hybrid DFT (HSE06) predicts that trigonal MoW2TaP4 [P3m1] has a volume per atom of 15 Å^3/atom.

PET-OMAD-S (machine-learned potential) gives Mg2STe [P3m1] a B0 of 42 GPa.

DFT (r2SCAN) gives IrRh3Cu [Cm] a calculated band gap of 0.0 eV.

hybrid DFT (HSE06) predicts that rhombohedral Zn3Ni3Si [R-3m] has a B0 of 143 GPa.

CAM-B3LYP gives RbCuTe [P-6m2] a calculated minimum direct energy gap of 4.169 eV.

CAM-B3LYP gives tetragonal Ga2GeTe [I-42d] ((001)-plane biaxial strain: +3%) a calculated band gap of 2.7 eV.

HISS gives ZnBAlS4 [I-4] a calculated band gap of 4.5 eV.

ωB97X gives cubic Mg2GeSe4 [Fd-3m] a calculated minimum direct energy gap of 4.303 eV. As measured, Mg2GeSe4 (orthorhombic, Pnma) has a band gap of 2.02 eV (single crystal).

DFT (r2SCAN) predicts that orthorhombic Ti2NbZrN4 [Pmm2] (at the lattice parameters of ZrNbW2N4) has a resistivity ρ at 300 K of 66 uOhm cm.

DFT-PBEsol gives In4GaP3As2 [R3m] (+3% uniaxial strain along [11-20]) (remark: without LO-TO splitting) a top zone-centre optical mode of 322 1/cm.

r2SCAN+D3(BJ)-ATM gives trigonal RhLiAg2H6 [P-3m1] a volume per atom of 12 Å^3/atom.

DFT-PBEsol gives tetragonal Rb2GeF4Br2 [I4/mmm] ((100)-plane biaxial strain: +1.5%) a calculated band gap of 3.8 eV.

TM predicts that tetragonal ordered HgSn0.5Si0.5P2 [I-4] (remark: doubtful: it includes the strain energy of another functional's geometry) has an E_f of 0.0 eV atom⁻¹.

PET-MAD-S 1.6 (machine-learned potential) predicts that monoclinic SnPb4BaS6 [C2/m] has a volume per atom of 28 Å^3/atom.

r2SCAN+D3(BJ) gives cubic InCu4La [F-43m] (under biaxial strain of +2% in the (001) plane, other dimensions fixed) a strain energy of 8.965 meV per atom and a mean in-plane stress (negative in compression) of 4.199 GPa.

DFT-PBEsol predicts that tetragonal Mo2WNbSi8 [P4/mmm] has an elastic stiffness constant C33 of 499.4 GPa, an elastic stiffness constant C44 of 204.5 GPa, a Hill-averaged Poisson ratio of 0.174, a polycrystalline longitudinal sound velocity of 7.968 km/s, a polycrystalline transverse sound velocity of 5.003 km/s and a Debye temperature derived from elastic moduli of 687.5 K.

DFT (r2SCAN) gives rhombohedral MgSe2 [R-3m] ((0001)-plane biaxial strain: +1.2%) a lowest Γ-point phonon frequency excluding acoustic modes (imaginary reported as negative) of 90.06 1/cm.

SCAN gives cubic BiNa2Cs [Fm-3m] an E_f of -0.4 eV atom⁻¹.

hybrid DFT (HSE06) gives Ag2TeI4 [I4/m] (-0.8% biaxial strain in the (100) plane) a calculated minimum direct energy gap of 2.454 eV, a strain energy of 0.334 meV per atom and a mean in-plane stress (negative in compression) of -0.170 GPa.

OFR2 predicts that monoclinic Cd3InZn [Cm] has a N(E) within ~0.2 eV of EF of 0.374 states/eV per atom.

DFT (r2SCAN) predicts that rhombohedral InSc3Cd2O8 [R-3m] has an electron effective mass of 0.34 m0.

DFT (LDA) predicts that Na2MnSnTe4 [P-4] has a net magnetic moment μ of 0.0 μ_B/atom.

DFT-PBEsol gives brookite titanium(IV) oxide [Pbca] (uniaxial [001] strain of -1.6%) a strain energy of 1.811 meV per atom and an axial stress under uniaxial loading (tensile positive) of -3.392 GPa.

PET-OMat-S (machine-learned potential) gives orthorhombic Sn2PbSe3 [Immm] a volume per atom of 29 Å^3/atom.

DFT-PBEsol gives Ba2AlO3Br [P4/nmm] a B0 of 37 GPa.

DFT (r2SCAN) gives rhombohedral B5PAs3Sb [R3m] a volume per atom of 14 Å^3/atom.

DFT (r2SCAN) gives MgCdZn3SSe4 [Cm] a volume per atom of 24 Å^3/atom.

HISS gives trigonal MoV2S5Te [P3m1] a calculated band gap of 0.0 eV.

DFT (r2SCAN) predicts that cubic Au3Ru [Pm-3m] (remark: without LO-TO splitting) has a top zone-centre optical mode of 164 1/cm.

DD-r2SCANH gives rhombohedral Ir3CoSb4Te4 [R3] a calculated band gap of 1.0 eV.

DFT (r2SCAN) gives orthorhombic Sn2AuAg7Sb2 [Fmm2] a volume per atom of 21 Å^3/atom.

DFT (LDA) gives hexagonal PbSn2Si [P-6m2] (uniaxial [0001] strain of -2%) (remark: doubtful) a N(E) within ~0.2 eV of EF of 0.186 states/eV per atom.